| formula | case | theory | remark | result |
|---|---|---|---|---|
| the reaction CHCHCHC* → CCHCHC* + H* on Al-terminated θ-CuAl2(001) | - | r2SCAN+rVV10//rev-vdW-DF2 | the same calculation in rev-vdW-DF2 missed its lab check | Ea from the adsorbed reactant 1.50 eV |
| the reaction CH3N(C)CH2* → CH3N(C)CH* + H* on Ni(111) | - | optB88-vdW//rev-vdW-DF2 | the same calculation in rev-vdW-DF2 missed its lab check | Ea from the adsorbed reactant 0.83 eV |
| the reaction MoOCl4* → MoOCl3* + Cl* on Mo(110) precovered with 5.3 Cl per nm² | 1.12 nm² cell | optB88-vdW//rev-vdW-DF2 | the same calculation in rev-vdW-DF2 missed its lab check on clean surfaces' barriers; the layer rearranges into a higher form than its reference, and a lower one may exist; it may split as it lands | Ea from the adsorbed reactant 0.37 eV; reverse activation energy relative to the separately adsorbed products 0.91 eV |
| CHOH* -> HCO* + H* on PtSi(011) with Si termination, in the b < a < c setting | - | RPBE//rev-vdW-DF2 | - | Ea from the adsorbed reactant 0.41 eV |
| the reaction CH3N(CH2)CH3* → CH3N(CH)CH3* + H* on Co(0001) | - | r2SCAN+rVV10//rev-vdW-DF2 | the same calculation in rev-vdW-DF2 missed its lab check | Ea from the adsorbed reactant 0.69 eV |
| the reaction CH3N(CH3)CHC* → N(CH3)2* + CHC* on Al/Ni-terminated NiAl(110) | - | RPBE//rev-vdW-DF2 | - | Ea from the adsorbed reactant 1.11 eV |
| the reaction HCO* → CH* + O* on Si-terminated hexagonal MoSi2(10-11) | - | RPBE//rev-vdW-DF2 | - | Ea from the adsorbed reactant 0.48 eV |
| elementary step Ti(NH)F* → TiF* + NH* on TiN(100) with mixed N/Ti termination | - | optB88-vdW//rev-vdW-DF2 | the same calculation in rev-vdW-DF2 missed its lab check | Ea from the adsorbed reactant 2.73 eV |
| the reaction Ir(cyclo[CCHCHCHCH])* → Ir* + cyclo[CCHCHCHCH]* on Al/Ir-terminated IrAl(110) | - | RPBE//rev-vdW-DF2 | - | Ea from the adsorbed reactant 1.43 eV |
| the reaction CH* → C* + H* on Si-terminated Mo5Si3(110) | - | r2SCAN+rVV10//rev-vdW-DF2 | the same calculation in rev-vdW-DF2 missed its lab check | Ea from the adsorbed reactant 1.59 eV |
| reaction cyclo[CH2CHCHCHCHCH]* → C6H6* + H* on Rh(111) precovered with 7.9 CO per nm² | periodic surface cell of 1.01 square nanometres | r2SCAN+rVV10//rev-vdW-DF2 | the same calculation in rev-vdW-DF2 missed its lab check on clean surfaces' barriers; the slab's lower magnetic state isn't used | Ea from the adsorbed reactant 0.32 eV; reverse activation energy relative to the separately adsorbed products 1.05 eV; transition-state destabilization relative to the clean surface, both energies referenced to the gas (positive = less stable) 0.65 eV |
| the reaction AlH(Cp)* → Al(Cp)* + H* on Al-terminated γ-TiAl(110) | - | rev-vdW-DF2 | this method missed its lab check | Ea from the adsorbed reactant 0.50 eV |
| the reaction CoH(PF3)2* → CoH(PF3)* + PF3* on Co/Si-terminated CoSi(100) | - | RPBE//rev-vdW-DF2 | - | Ea from the adsorbed reactant 0.68 eV |
| reaction N2* → 2 N* on Si-terminated CoSi2(111) precovered with 16.1 Si per nm² | periodic surface cell of 1.12 square nanometres | r2SCAN+rVV10//rev-vdW-DF2 | the same calculation in rev-vdW-DF2 missed its lab check on clean surfaces' barriers; the surface itself rearranges | Ea from the adsorbed reactant 1.70 eV; transition-state energy relative to the gas-phase reactant 1.61 eV; transition-state destabilization relative to the clean surface, both energies referenced to the gas (positive = less stable) -0.42 eV |
| splitting of chemisorbed CHOH into adsorbed HCO and a hydrogen adatom on Al-terminated Al₃Ta(110) | - | r2SCAN+rVV10//rev-vdW-DF2 | the same calculation in rev-vdW-DF2 missed its lab check | Ea from the adsorbed reactant 1.01 eV |
| decomposition of surface-bound SiI₂N(CH₃)₂ to surface-bound N(CH₃)₂ and SiI₂ on silicon-terminated C54-TiSi₂(111) | - | optB88-vdW//rev-vdW-DF2 | the same calculation in rev-vdW-DF2 missed its lab check | Ea from the adsorbed reactant 0.57 eV |